First-principles data

With DD-RSH-CAM, we obtain for the Er_Zn defect in ordered ZnSe0.25S0.75 in P-43m, cubic (ordered alloy) a nearest-neighbour Er–S distance, charge state +1 of 2.56 Å, an Er displacement from the ideal lattice site, charge state +1 of 0.06 Å, a nearest-neighbour Er–S distance, charge state -1 of 2.56 Å and an Er displacement from the ideal lattice site, charge state -1 of 0.26 Å.